## MgSn5O6 (Pm), at 7.5 GPa
r2SCAN+D3(BJ) results
remark: doubtful
harmonic average of the effective mass of holes over crystal directions: 0.752 m0